Calculated properties

Pb4CdTe3Se2 (C2/m) / GFN1-xTB (tight binding) / highest phonon frequency at q = 0 for the cell used in the calculation 161.3 cm⁻¹
ordered BeZn1.5Cd0.5SeTe2 (C2) / DFT (PBEsol) / V/N 24.9 Å3/atom
TiSnS2Se2 (Pm), at 4 GPa / HSE06+D3(BJ) / density of states within about 0.2 eV of the Fermi energy 0.090 states/eV per atom
Bi3AlSe6 (R3m) / r2SCAN+D3(BJ) / lowest optical-branch frequency at the BZ center (negative for an imaginary mode) 15.91 cm⁻¹
RbCd4P2As (R-3m) / BEEF-vdW / lowest optical-branch frequency at the BZ center (negative for an imaginary mode) 34.32 cm⁻¹
Ga4CO4 (I-4) / evGW0@r2SCAN / calculated band gap 4.07 eV
K2WO4 (Fd-3m) / DFT (PBEsol) / lowest optical-branch frequency at the BZ center (negative for an imaginary mode) 64.47 cm⁻¹ / average high-frequency dielectric constant 2.774 / mean phonon thermal conductivity κ_ph at a temperature of 300 K 1.336 W/m-K / average κ_L at 300 K (isotopically pure) 1.339 W/m-K / directionally averaged long-wavelength refractive index 1.665 / n_e − n_o 0.000
FePt2Ni (P4/mmm), -0.75% strain applied along the [001] axis / EAM (force field) (remark: without LO-TO splitting) / highest phonon wavenumber at q = 0 (without LO–TO splitting) 241 cm⁻¹
Cu2HgSiS4 (Pc), sheared by +3% between the [001] and [010] axes / CHGNet 0.3.0 (machine-learned potential) / lowest optical-branch frequency at the BZ center (negative for an imaginary mode) 21.80 cm⁻¹
Pt5Sn (C2/m) / DFT (PBEsol) / lowest optical-branch frequency at the BZ center (negative for an imaginary mode) 64.37 cm⁻¹
In2B2PSb3 (P3m1) / DFT (PBEsol) / V/N 23.2 Å3/atom
full-Heusler Ba2AuSb / rSCAN / V/N 35.7 Å3/atom